First-principles data

tetragonal TiZnAg₂Te₄ (space group No. 82); DFT (r2SCAN); mean electron mass 0.65 electron masses
NbMo$_{7}$ (space group I4/mmm, #139); DFT (PBEsol); density of states within about 0.2 eV of the Fermi level 0.584 states/eV per atom; shear modulus (Hill average) 120.3 GPa; Young's modulus (Hill average) 313.7 GPa; elastic constant C11 419.8 GPa; elastic constant C12 217.8 GPa; elastic constant C13 163.1 GPa
Mn$_{2}$FeSn (space group F$\bar{4}$3m, #216); DFT (PBEsol) (remark: doubtful); volume 13.0 Å³ per atom
Ag2Si (space group P4/nmm); hybrid DFT (HSE06); density of states within about 0.2 eV of the Fermi level 0.318 states/eV per atom
Ga$_{4}$PAs$_{2}$Sb (space group R3m, #160); DFT (PBEsol); energy of formation -0.24 eV per atom
Rb2NaTa3O9 (space group P-3m1), on the lattice of K2NaTa3O9; DFT (r2SCAN); lowest optical phonon at the zone centre (negative if imaginary) -26.21 cm⁻¹; mean electronic relative permittivity 4.959; long-wavelength refractive index (mean over directions) 2.227; birefringence (extraordinary less ordinary index) -0.003
CdZn4Se4Te (space group Imm2); DFT (r2SCAN); calculated band gap 1.15 eV
InBrI$_{2}$ (space group P$\bar{1}$, #2); r2SCAN+D3(BJ)+SOC; calculated smallest direct gap 2.153 eV
calcium dioxide (CaO$_{2}$) (space group Cmcm, #63), in the unit cell of SrO$_{2}$; hybrid DFT (HSE06); calculated smallest direct gap 4.686 eV
Fe2Ga2Ge (space group C2/m); DFT (PBEsol) (remark: not the ground state); density of states within about 0.4 eV of the Fermi level 0.889 states/eV per atom; spin polarisation near the Fermi level -52.37 %; largest spin moment on one atom 1.365 μB
niobium gallium carbide MAX phase (space group P6$_{3}$/mmc, #194), -0.75% biaxial strain parallel to (0001); MACE-MPA-0 (machine-learned potential); volume 14.7 Å³ per atom
Ti$_{2}$V$_{2}$Ir (space group I4/mmm, #139); DFT (r2SCAN); resistivity from phonons at 300 K (in the basal plane) 29.86 μΩ cm; resistivity from phonons at 300 K (along c) 95.51 μΩ cm; electron-phonon coupling constant λ 0.680; electrons' mean free path at 300 K 2.843 nm